Computed values

Fe6Mn [C2/m, monoclinic], +3% axial strain along [010] at fixed cross-section
functional: N12
remark: not the ground state; doubtful
net moment: 0.76 μB per atom

Fe2CoNiB4 [Pm], Pm order
functional: DFT-PBEsol
remark: doubtful: it relaxed to a cell whose proportions differ from the given one's by over 8%
net moment: 0.15 μB per atom

MnMoPtNi [Pmmm]
functional: DFT-r2SCAN
remark: doubtful
net moment: 0.24 μB per atom

Al5Mn3 [Cmmm, orthorhombic], under biaxial strain of +1.5% in the (001) plane
functional: DFT-r2SCAN
net moment: 0.00 μB per atom

Heusler Co2MnSi
functional: DFT (LDA)
net moment: 1.25 μB per atom
expt.: saturation moment per atom 1.27 μB (full-Heusler, bulk)

Rh4CoAl5 [P4/mmm]
functional: DFT-PBEsol
net moment: 0.03 μB per atom

NiIrFeNb [Pmmm, orthorhombic], magnetic ordering: UUD
functional: MS0
net moment: 0.13 μB per atom

L12 Pd3Cr, under biaxial strain of +1.6% in the (001) plane
functional: DFT-PBEsol
net moment: 0.00 μB per atom

CoIrFe4Ge2 [P-4m2, tetragonal]
functional: PBEsol+SOC
net moment: 1.24 μB per atom

RhVTa5Sb [Pmm2, orthorhombic]
functional: DFT-HSE06
net moment: 0.24 μB per atom

TaFeSr2O6 [P4/mmm, tetragonal], under biaxial strain of +3% in the (001) plane
functional: v2-sregTM
net moment: 0.45 μB per atom

Pu2O2S (plutonium(III) oxysulfide) [P-3m1, trigonal], uniaxially strained by +1.6% along [0001]
functional: PBEsol+U+SOC
net moment: 1.86 μB per atom

AlNi2Co [P4/mmm, tetragonal], constrained to the CoNi2Ga lattice
functional: MS-B86bl
net moment: 0.52 μB per atom

NiPd6Co2 [Fmmm, orthorhombic], under biaxial strain of +1.5% in the (001) plane
functional: DFT-r2SCAN
net moment: 0.77 μB per atom

MnPt7Si2 [I4/mmm], -3% uniaxial strain along [001]
functional: SOGGA
net moment: 0.43 μB per atom

Mn3Fe2Co2 [Fmmm], +0.8% uniaxial strain along [001]
functional: DFT-PBEsol
net moment: 1.50 μB per atom